Simulation summary

Within the study of adsorption in HSE06+D4 (starting from r2SCAN's structures), the (010) beta-HgO2 surface is found to have a ΔE_H* (HSE06+D4) of -1.49 eV. Within the study of adsorption in HSE06+D4 (starting from r2SCAN's structures), the (001) ZrNiZn4 surface (space group Pmma, #51) is found to have a ΔE_H* (HSE06+D4) of -1.06 eV, a ΔE_S* (HSE06+D4) of -3.27 eV and a hydrogen adsorption energy minus sulfur adsorption energy using HSE06 with the D4 dispersion correction of 2.22 eV. Within the study of adsorption in HSE06+D4 (starting from r2SCAN's structures), the (010) DyMg2Ru surface (space group Pnma, #62) is found to have a ΔE_H* (HSE06+D4) of -1.03 eV, a ΔE_N* (HSE06+D4) of -1.01 eV and a hydrogen adsorption energy minus nitrogen adsorption energy using HSE06 with the D4 dispersion correction of -0.02 eV. Within the study of adsorption in HSE06+D4 (starting from r2SCAN+rVV10's structures), the (11-20) Mo2Te3Se surface (space group P3m1, #156) is found to have a ΔE_H* (HSE06+D4) of -0.43 eV. the (010) ZrTi2Ge surface (space group Cmcm, #63) was studied in the study of adsorption in HSE06+D4 (starting from r2SCAN's structures), where its ΔE_H* (HSE06+D4) equals -0.60 eV. Within the study of adsorption in HSE06+D4 (starting from r2SCAN's structures), the (11-20) Ca4RuO6 surface (space group R-3c, #167) is found to have a ΔE_H* (HSE06+D4) of -0.77 eV, an E_ads of NH3 (HSE06+D4) of -0.98 eV and a difference in adsorption energies (H minus NH3) at the HSE06-D4 level of 0.20 eV. Within the study of adsorption in HSE06+D4 (starting from r2SCAN+rVV10's structures), the (001) InAsTe3 surface (space group P21/m, #11) (remark: at this coverage) is found to have a ΔE_H* (HSE06+D4) of 0.83 eV. Within the study of adsorption in HSE06+D4 (starting from r2SCAN's structures), the (0001) 1T-Li2MnO2 surface is found to have a ΔE_H* (HSE06+D4) of 0.95 eV. the (011) CaMo5O8 surface (space group P21/c, #14) was studied in the study of adsorption in HSE06+D4 (starting from r2SCAN's structures), where its ΔE_H* (HSE06+D4) equals -0.71 eV. Within the study of adsorption in HSE06+D4 (starting from r2SCAN's structures), the (001) surface of Ba2Nb5O9 (space group P4/mmm) is found to have a ΔE_H* (HSE06+D4) of -0.01 eV. Within the study of adsorption in HSE06+D4 (starting from r2SCAN's structures), the (110) BaMg2O3 surface (space group Cmc21, #36) (remark: at this coverage) is found to have a ΔE_H* (HSE06+D4) of 0.284 eV. the (100) Zr32C31 surface (space group Pm-3m, #221) was studied in the study of adsorption in HSE06+D4 (starting from r2SCAN's structures), where its ΔE_H* (HSE06+D4) equals -1.42 eV, its ΔE_Cl* (HSE06+D4) equals -3.13 eV and its hydrogen adsorption energy minus chlorine adsorption energy using HSE06 with the D4 dispersion correction equals 1.71 eV.